Simulation summary

Tl2SnSe2 in R-3m / r2SCAN+rVV10 / ΔEf -0.43 eV atom⁻¹
TiN in P63/mmc / DFT-r2SCAN / ΔEf -1.88 eV atom⁻¹ [lab value: TiN (cubic, Fm-3m): formation enthalpy -1.75 eV/atom (298 K)]